Calculated properties

When a (110) slab of NiRuSi₂ (P4/mmm, tetragonal) (6.2 Å thick film) is calculated with PBEsol, the ⟨dNN⟩ is 2.421 Å, the z_max − z_min of the slab's atomic positions is 4.232 Å and the shortest nearest-neighbor distance is 2.367 Å.

When the (100) surface of Ca2CuO2Cl2 (I4/mmm) (5.7 Å film) is calculated with LDA, the ⟨dNN⟩ is 2.261 Å, the z_max − z_min of the slab's atomic positions is 3.974 Å and the shortest nearest-neighbor distance is 1.883 Å.

We ran PBE on a (110) slab of O₇Si₂Y₂ (approximately 11 Å thick, with Se on the outermost O sites) and found that its ⟨dNN⟩ is 1.787 Å, its thickness t measured between outermost atomic centres is 11.28 Å and its separation between a replacement atom and the closest atom in the rest of the thin film is 2.293 Å.

When the (11-20) surface of InAlSb2 (P3m1) (4.5 Å film) is calculated with PBEsol, the ⟨dNN⟩ is 2.668 Å, the z_max − z_min of the slab's atomic positions is 3.016 Å and the shortest nearest-neighbor distance is 2.631 Å.

We ran PBEsol on a (001) slab of FeGa₃ (P4₂/mnm, tetragonal) (13.0 Å thick film) and found that its ⟨dNN⟩ is 2.378 Å, its z_max − z_min of the slab's atomic positions is 12.86 Å and its shortest nearest-neighbor distance is 2.305 Å.

We ran PBE+D3(BJ) on a nanosheet of ordered PtSSe₀.₅Te₀.₅ (P3m1, trigonal) (3-layer) and found that its ⟨dNN⟩ is 2.496 Å, its thickness t measured between outermost atomic centres is 26.85 Å and its average spacing between adjacent layers is 9.621 Å.

When a (112̄0) slab of AlInO₄Zn (R3m, rhombohedral) (6.6 Å thick film) is calculated with PBE, the ⟨dNN⟩ is 1.917 Å, the z_max − z_min of the slab's atomic positions is 5.249 Å and the shortest nearest-neighbor distance is 1.778 Å.

When a (001) slab of HfMoSi (Pnma, orthorhombic) (8.1 Å thick film) is calculated with PBEsol, the ⟨dNN⟩ is 2.564 Å, the z_max − z_min of the slab's atomic positions is 6.446 Å and the shortest nearest-neighbor distance is 2.482 Å.

When a (110) slab of L10 FePd (P4/mmm, tetragonal) (7.7 Å thick film) is calculated with PBE, the ⟨dNN⟩ is 2.600 Å, the z_max − z_min of the slab's atomic positions is 5.815 Å and the shortest nearest-neighbor distance is 2.571 Å.

We ran PBEsol on Ge₂N₄Sn (P2₁/m, monoclinic) and found that its ⟨dNN⟩ is 1.866 Å, its a-axis length is 8.269 Å, its cell parameter along the b axis is 3.190 Å, its lattice parameter c is 8.338 Å, its angle between the a and c axes of the conventional cell is 119.0 deg and its Sn–neighbour distance averaged over the 4 closest atoms is 2.018 Å.

When the (0001) surface of Ni2Ga3 (P-3m1) (4.9 Å film) is calculated with PBE, the ⟨dNN⟩ is 2.502 Å, the z_max − z_min of the slab's atomic positions is 3.423 Å and the shortest nearest-neighbor distance is 2.492 Å.

We ran PBEsol on a (101̄0) slab of AgGeSc (P6̄2m, hexagonal) (9.8 Å thick film) and found that its ⟨dNN⟩ is 2.671 Å, its z_max − z_min of the slab's atomic positions is 8.742 Å and its shortest nearest-neighbor distance is 2.582 Å.

When a (010) slab of ordered Sn₀.₅Ge₀.₂₅Si₀.₂₅ (Cm, monoclinic) (11.0 Å thick film) is calculated with PBEsol, the ⟨dNN⟩ is 2.628 Å, the z_max − z_min of the slab's atomic positions is 8.587 Å and the shortest nearest-neighbor distance is 2.487 Å.

When a (001) slab of CMoW (P2₁/c, monoclinic) (12.1 Å thick film) is calculated with PBEsol, the ⟨dNN⟩ is 2.073 Å, the z_max − z_min of the slab's atomic positions is 10.68 Å and the shortest nearest-neighbor distance is 2.021 Å.

When the (10-10) surface of Pb4S3Se (R-3m) (3.7 Å film) is calculated with PBE, the ⟨dNN⟩ is 2.683 Å, the z_max − z_min of the slab's atomic positions is 3.288 Å and the shortest nearest-neighbor distance is 2.539 Å.

We ran PBEsol on a (111) slab of antifluorite Li₂S (6.6 Å thick film) and found that its ⟨dNN⟩ is 2.432 Å, its z_max − z_min of the slab's atomic positions is 4.659 Å and its shortest nearest-neighbor distance is 2.415 Å.